1. AlN, H$_{\mathrm{i}}$-Hf$_{\mathrm{Al}}$ associate, q = -1, point group C1: RPBE at r2SCAN's lattice mean distance from H to 2 Al neighbours (for the defect's H) 1.807 Å
2. Si$_3$H$_8$* dissociation into SiH$_3$SiH$_2$SiH$_2$* and H* on the Si-terminated (112) surface of tetragonal WSi$_2$ with 8.0 preadsorbed Cl atoms per nm², supercell area of 1.24 nm²: rev-vdW-DF2 (remark: this method missed its lab check on clean surfaces' barriers; the surface itself rearranges; the layer rearranges into a lower form than its reference; the layer has a lower arrangement that the search missed; counts from the reactant's rearranged layer; the top may be too high, as its layer is in a higher form than the reactant's; may include a further rebuilding of the surface) activation barrier from the adsorbed reactant 0.71 eV
3. amorphous 3:2:1 indium-gallium-zinc oxide, Zn atom (neighbours O at 2.03, 2.05, 2.07, 2.29 and 2.31 Å; H at 1.69 Å; nearest metal Zn at 2.77 Å; 1.69 Å from the defect) at an O vacancy holding one H (charge -1; as H on metal; the missing O was bonded to 1 In, 2 Ga and 1 Zn; nearest metals Ga at 1.8 Å, In at 1.9 Å, Ga at 2.3 Å, Zn at 2.3 Å and Ga at 3.5 Å): LAK on r2SCAN geometries (remark: such values missed their lab check; a learned potential made the glass; metals trap two of the electrons, and in HSE06 such forms are almost never as stable as charge +1) quadrupole coupling C_Q of ⁶⁷Zn -7.8 MHz, field-gradient asymmetry η 0.77
4. initially adsorbate-free 4H-SiC(11$\bar{2}$0) bearing 0.9 adsorbed HF per nm², 1.07 nm² supercell: r2SCAN+rVV10 mean Bader charge before the modification (surface Si bonded to 1 F of the added atoms) 2.76 e, mean Bader charge after the modification (surface Si bonded to 1 F of the added atoms) 3.07 e, mean length of the intact back bonds to C before the modification (surface Si bonded to 1 F of the added atoms) 1.796 Å, mean length of the intact back bonds to C after the modification (surface Si bonded to 1 F of the added atoms) 1.859 Å
5. antiferrodistortive SrTiO$_3$, Ir$_{\mathrm{Ti}}$ defect, spin magnetic moments of 3 and 2 μB in charge states +2 and +1, respectively: HSE06 (remark: depends on the cell's size; may include a distortion of the host itself) transition level above valence band (+2/+1) 1.28 eV, transition level below conduction band (+2/+1) 2.07 eV
6. α-quartz SiO$_2$, N$_{\mathrm{O}}$-Hf$_{\mathrm{Si}}$ associate, charge +1, spin 1, about C1 symmetry, nucleus: O with 2 Si at 1.60 to 1.62 Å, 2.62 Å from the atom with the most spin: DD-PBE0 on HSE06 geometries isotropic ¹⁷O hyperfine coupling a -9.17 MHz, axial ¹⁷O hyperfine coupling b (A∥ = a + 2b) -2.15 MHz, quadrupole coupling eQVzz/h of ¹⁷O -5.24 MHz, net spin on the atom (in its Voronoi cell) 0.027 electrons
7. ZnInGaO4 [R3m], Be on Zn's site, ordered model, neutral, averaged over directions: HSE06 (partly with r2SCAN force constants) + T-matrix and Boltzmann transport (remark: the same calculation in r2SCAN missed its lab check; the real, disordered material conducts heat much less well) threshold defect concentration (lowering the lattice thermal conductivity at 300 K by 10%) 1e+20 cm⁻³
8. decomposition of chemisorbed or physisorbed CH$_3$CC to surface-bound CH$_2$CC and H on Hf/N-terminated HfN(100): optB88-vdW//rev-vdW-DF2 (remark: the same calculation in rev-vdW-DF2 missed its lab check) activation barrier from the adsorbed reactant 1.06 eV
9. Al$_4$Sb$_3$As [P$\bar{4}$3m], Te$_{\mathrm{Sb}}$ defect, alloy with ordered site occupancies: r2SCAN+rVV10 with HSE06 band edges + a hydrogenic model with r2SCAN's band mass (remark: spin-orbit coupling matters here, and is left out; this method missed its lab check) transition level above valence band (+1/0) 1.40 eV, transition level below conduction band (+1/0) 0.02 eV
10. GaN, Mg$_{\mathrm{Ga}}$-Ca$_{\mathrm{Ga}}$ associate, charge 0, spin 1, about C1 symmetry, nucleus: Ga with 4 N at 1.92 to 1.95 Å, 1.93 Å from the atom with the most spin: HSE06 (remark: the sign means little, as η is near 1) quadrupole coupling eQVzz/h of ⁶⁹Ga -10.9 MHz, field-gradient asymmetry η 0.99
11. zinc-blende ZnS [F-43m], Hf on Zn's site: HSE06 distance from the Hf atom to its nearest neighbour, S (charge +2) 2.38 Å, displacement of the Hf atom from the lattice site (charge +2) 0.05 Å, distance from the Hf atom to its nearest neighbour, S (charge +1) 2.44 Å, displacement of the Hf atom from the lattice site (charge +1) 0.03 Å, distance from the Hf atom to its nearest neighbour, S (charge 0) 2.46 Å, displacement of the Hf atom from the lattice site (charge 0) 0.03 Å
12. Al(CH$_3$)$_3$F* → Al(CH$_3$)$_2$F* + CH$_3$* on Al/Ru-terminated RuAl(110): RPBE//rev-vdW-DF2 (remark: this method puts whole depositions too far uphill; a bond is so stretched that an adsorbate may be little more than its pieces) reaction energy (each species adsorbed separately) -0.99 eV
13. In$_{0.5}$Ga$_{0.5}$P(001)(2×2)-H, band of the bend of PH bonded to Ga, In and P (the higher in wavenumber of 2 such; one mode per cell) at the reacting site before the step Zn(CH3)2(g) + H* → ZnCH3* + CH4(g) (at a surface P atom; with one H on each dimer), 1.3 nm² surface cell: rev-vdW-DF2 (remark: not checked against measurements) infrared intensity (per cell, field normal to the surface) 0.1 km/mol
14. one CH4 molecule on free-standing monolayer h-BN with a triangular 16-atom hole (ten B and six N) whose 12 rim atoms are replaced by O, at the physisorption energy minimum on the upper face of the relaxed, face-asymmetric defect: r2SCAN+rVV10 height of its centre of mass above the sheet's mid-plane 3.30 Å, lateral distance of its centre of mass from the defect's centre 5.30 Å, Bader charge of the molecule 0.00 e, shortest distance from the molecule's H to the sheet's B 3.01 Å, shortest distance from the molecule's C to the sheet's B 3.47 Å, shortest distance from the molecule's C to the sheet's N 3.37 Å
15. ZnO, P$_{\mathrm{O}}$ defect, spin magnetic moments of 0 and 1 μB in charge states +7 and +6, respectively: DD-r2SCAN (remark: it has rearranged away from the named sites; the same atoms are lower as another defect; an unsure charge correction; from an extrapolated curve; such values missed their lab check) relaxation energy (charge +6, from the geometry of charge +7) 1.18 eV
16. beta-Ga2O3 [C2/m], Gd on Ga's site, octahedral Ga site, neutral, 1e20 defects/cm³: PBEsol (partly with r2SCAN force constants) + T-matrix and Boltzmann transport (remark: the same calculation in r2SCAN missed its lab check) mean phonon-defect scattering rate from the force-constant change alone (1.5 THz) 4.9 ns⁻¹, mean phonon-defect scattering rate from the force-constant change alone (2 THz) 42 ns⁻¹, mean phonon-defect scattering rate from the force-constant change alone (3 THz) 77 ns⁻¹, mean phonon-defect scattering rate from the force-constant change alone (4 THz) 64 ns⁻¹, mean phonon-defect scattering rate from the force-constant change alone (6 THz) 53 ns⁻¹
17. InAs(110) surface without adsorbates, reaction GeH4(g) → GeH3* + H* (dissociative adsorption; GeH3 goes to the In atom and H to the As atom) at two bonded surface atoms (bare In and bare As), 1.57 nm² supercell: RPBE//r2SCAN+rVV10 (remark: r2SCAN+rVV10 missed its lab check on barriers) activation barrier (from the adsorbed state) 1.28 eV, transition-state energy (relative to the separated reactants) 1.39 eV, reverse barrier 0.98 eV, overall barrier (largest rise from any state to a later one) 1.39 eV
18. a-GaZnO (Ga:Zn = 5:1), O atom (bonded to 3 Ga; 3.75 Å from the defect) at an O vacancy holding two H (charge 0; as two H on metals; the missing O was bonded to 3 Ga; nearest metals Ga at 1.7 Å, Ga at 1.9 Å, Ga at 2.1 Å, Zn at 2.9 Å and Ga at 3.0 Å): r²SCAN (remark: such values missed their lab check; a learned potential made the glass) quadrupole coupling C_Q of ¹⁷O 5.24 MHz, field-gradient asymmetry η 0.55
19. freestanding (110)-oriented rutile TiO$_2$ (P42/mnm) film 6 cation layers thick, 2×1 cell, bare, 2 Ga_Ti + 1 V_O per 38 Å² cell, dopants in the second cation layer: PBEsol on r2SCAN+rVV10 geometries (remark: the same calculation in r2SCAN+rVV10 missed its lab check) segregation energy from the film's middle (negative if favorable) 0.053 eV per Ga
20. a-InZnO (In:Zn = 1:1), O atom (neighbours Zn at 1.97 Å (which has 4 O), In at 2.09 Å (4 O), In at 2.16 Å (6 O), Zn at 2.23 Å (4 O); 2.84 Å from the defect) at an O vacancy (charge 0; the missing O was bonded to 3 In; nearest metals In at 2.0 Å, In at 2.3 Å, In at 2.6 Å, Zn at 3.2 Å and Zn at 3.3 Å): HSE06 ΔSCF on r2SCAN geometries (remark: not checked against measurements; a learned potential made the glass; it may ionize in a larger cell) core-level O 1s binding-energy shift (relative to its element's mean in the defect-free film) 0.07 eV
21. SnF$_4$(001), reaction Sn(PEt3)* + PEt3(g) → Sn(PEt3)2* at a top Sn atom (originally bonded to 6 F), 1.65 nm² supercell: RPBE//r2SCAN+rVV10 (remark: not checked against measurements; a state may be metastable) reaction energy of the ligand's uptake 0.97 eV
22. zinc-blende SiGe [F$\bar{4}$3m], H$_{\mathrm{i}}$-Ga$_{\mathrm{Si}}$ associate, an ordered alloy, charge -1, spin 1/2, about Cs symmetry, nucleus: Ga with 4 Ge at 2.40 to 2.41 Å, part of the defect, 4.36 Å from the atom with the most spin: PBEsol on HSE06 geometries (remark: this charge is never the stable one; probably depends on the cell's size; the isotropic part lacks core polarization) isotropic ⁶⁹Ga hyperfine coupling a -0.18 MHz, axial ⁶⁹Ga hyperfine coupling b (A∥ = a + 2b) -0.63 MHz
23. clean Ir(111), ordered monolayer of the alcohol C8H18O (R-OH → RO* + ½ H2, R = octyl), 4.49 × 10¹⁴ molecules/cm², 2 per cell: r2SCAN+rVV10 on rev-vdW-DF2 geometries (remark: not checked against measurements) work function of the uncoated surface 5.64 eV
24. Pt [Fm-3m], Au migration by the vacancy mechanism, path: the lowest for long-range travel, on Pt's site, paired with a vacancy of Pt: RPBE (remark: a rival form or path lies close; the same calculation in PBEsol missed its lab check) lowest principal value of the saddle's elastic dipole less the ground state's orientation average (positive if it expands the crystal) -0.3 eV, middle principal value of the saddle's elastic dipole less the ground state's orientation average (positive if it expands the crystal) 3.1 eV, highest principal value of the saddle's elastic dipole less the ground state's orientation average (positive if it expands the crystal) 9.2 eV